DFT results

r2SCAN+U run on Co2O14P4Si (space group C2/c) finished: square root of the a-axis mean-square displacement of P at 298 K = 0.070 Å, root-mean-square displacement of phosphorus atoms along b at 298 K = 0.076 Å, root mean square atomic displacement (P, ∥ c, 298 K) = 0.072 Å, square root of the a-axis mean-square displacement of O at 298 K = 0.094 Å, root-mean-square displacement of oxygen atoms along b at 298 K = 0.101 Å, root mean square atomic displacement (O, ∥ c, 298 K) = 0.100 Å